{"compound": "In2Al2BAs5(11-20) slab", "space_group": "R3m", "system": "4.0 Å thick film", "method": "DFT-PBEsol", "surface energy [J/m²]": 0.4}
{"compound": "RuRh2Co2Al5(0 1 0) slab", "space_group": "Cm", "system": "8.2 Å thick film", "method": "PET-OMat-S (machine-learned potential)", "surface energy [J/m²]": 2.1}
{"compound": "Rh2O3(II)-type iron(III) oxide(1 0 0) slab", "system": "3.4 Å thick film", "method": "rigid-ion Morse (force field)", "surface energy [J/m²]": 3.4, "measured": "Fe2O3 (R-3c): mean surface energy = 1.35 J/m² (300 K)"}
{"compound": "LaZnRhGe2(1 0 0) slab", "space_group": "I-4m2", "system": "8.3 Å thick film", "method": "DFT-PBEsol", "surface energy [J/m²]": 1.3}
{"compound": "ScAlN2(0 0 1) slab", "space_group": "P4/nmm", "system": "8.4 Å thick film", "method": "hybrid DFT (HSE06)", "surface energy [J/m²]": 1.0}
{"compound": "InGa2Al2N5(1 1 0) slab", "space_group": "I4mm", "system": "6.4 Å thick film", "method": "hybrid DFT (HSE06)", "surface energy [J/m²]": 0.8}
{"compound": "NaYTl2Cl6(11-20) slab", "space_group": "R-3", "system": "3.8 Å thick film", "method": "DFT (r2SCAN)", "surface energy [J/m²]": 0.3}
{"compound": "Ti2Ag5(1 1 0) slab", "space_group": "I4/mmm", "system": "6.1 Å thick film", "method": "SevenNet-0 (machine-learned potential)", "surface energy [J/m²]": 1.1}
{"compound": "FeCo5Ni2(1 0 0) slab", "space_group": "I4/mmm", "system": "8.7 Å thick film", "method": "EAM (force field)", "surface energy [J/m²]": 2.0}
{"compound": "La2AsTe(1 1 0) slab", "space_group": "P4/mmm", "system": "6.3 Å thick film", "method": "HSE03", "remark": "doubtful: it includes the strain energy of another functional's geometry", "surface energy [J/m²]": 0.5}
{"compound": "TlMnVCl6(11-20) slab", "space_group": "P312", "system": "9.5 Å thick film", "method": "SevenNet-0 (machine-learned potential)", "surface energy [J/m²]": 0.1}
{"compound": "ZrNiSi", "space_group": "I4/mmm", "system": "(001) surface, 19.4 Å film", "method": "SevenNet-l3i5 (machine-learned potential)", "surface energy [J/m²]": 1.8}
{"compound": "La2Pd6Al(0001) slab", "space_group": "R-3m", "system": "11.6 Å thick film", "method": "PET-OMat-S (machine-learned potential)", "surface energy [J/m²]": 0.8}
{"compound": "GaAl2B2N5(0 1 0) slab", "space_group": "Imm2", "system": "7.1 Å thick film", "method": "r²SCAN+SOC", "surface energy [J/m²]": 3.0}
{"compound": "PtSi2(1 0 0) slab", "space_group": "Pnnm", "system": "11.3 Å thick film", "method": "hybrid DFT (HSE06)", "remark": "doubtful: it includes the strain energy of another functional's geometry", "surface energy [J/m²]": 2.1}
{"compound": "In4GeS3", "space_group": "I4/mmm", "system": "(100) surface, 8.4 Å film", "method": "DFT (r2SCAN)", "surface energy [J/m²]": 0.4}
{"compound": "D023 zirconium trialuminide(1 0 0) slab", "space_group": "I4/mmm", "system": "8.0 Å thick film", "method": "DFT (r2SCAN)", "surface energy [J/m²]": 1.8}
{"compound": "silver aluminium selenide(10-10) slab", "space_group": "R-3m", "system": "4.3 Å thick film", "method": "PET-MAD-S 1.6 (machine-learned potential)", "surface energy [J/m²]": 0.8}
{"compound": "KAuSe", "space_group": "Cmcm", "system": "(010) surface, 8.1 Å film", "method": "optPBE-vdW", "remark": "doubtful: it includes the strain energy of another functional's geometry", "surface energy [J/m²]": 0.3}
{"compound": "SrAu2P(1 0 0) slab", "space_group": "I-4m2", "system": "4.3 Å thick film", "method": "SevenNet-0 (machine-learned potential)", "surface energy [J/m²]": 0.6}
{"compound": "GdNiAl(10-10) slab", "space_group": "P-62m", "system": "11.8 Å thick film", "method": "SevenNet-0 (machine-learned potential)", "surface energy [J/m²]": 1.1}
{"compound": "cubic Rb3Bi(1 1 0) slab", "space_group": "Fm-3m", "system": "12.6 Å thick film", "method": "hybrid DFT (HSE06)", "surface energy [J/m²]": 0.2}
{"compound": "BaIr2Sn2(1 0 0) slab", "space_group": "I4/mmm", "system": "6.7 Å thick film", "method": "optB88-vdW", "remark": "doubtful: it includes the strain energy of another functional's geometry", "surface energy [J/m²]": 1.3}
{"compound": "TiTa2Se4(1 1 0) slab", "space_group": "C2/m", "system": "13.1 Å thick film", "method": "PET-OMat-S (machine-learned potential)", "surface energy [J/m²]": 0.9}
{"compound": "CsScGeBr6(11-20) slab", "space_group": "P312", "system": "7.0 Å thick film", "method": "PET-OMat-S (machine-learned potential)", "surface energy [J/m²]": 0.1}
{"compound": "CrAsTe(0 0 1) slab", "space_group": "P213", "system": "9.4 Å thick film", "method": "DFT-PBEsol", "surface energy [J/m²]": 0.8}
{"compound": "Al3B2P4As", "space_group": "Cm", "system": "(010) surface, 7.1 Å film", "method": "r²SCAN+D3(BJ)", "surface energy [J/m²]": 1.1}
{"compound": "YAlCO(11-20) slab", "space_group": "R-3m", "system": "3.4 Å thick film", "method": "DFT (r2SCAN)", "surface energy [J/m²]": 1.5}
{"compound": "BaMgZnGa2(1 0 0) slab", "space_group": "I-4m2", "system": "6.8 Å thick film", "method": "DFT-PBEsol", "surface energy [J/m²]": 0.9}
{"compound": "Au2SnBi2", "space_group": "P21/m", "system": "(010) surface, 4.3 Å film", "method": "r²SCAN+SOC", "remark": "doubtful: it includes the strain energy of another functional's geometry", "surface energy [J/m²]": 0.3}
{"compound": "TiMnO4(1 0 0) slab", "space_group": "I-4m2", "system": "5.6 Å thick film", "method": "PBEsol+SOC", "remark": "doubtful: it includes the strain energy of another functional's geometry", "surface energy [J/m²]": 0.9}
{"compound": "In3Al2P3As2(1 0 0) slab", "space_group": "Imm2", "system": "4.1 Å thick film", "method": "hybrid DFT (HSE06)", "surface energy [J/m²]": 0.6}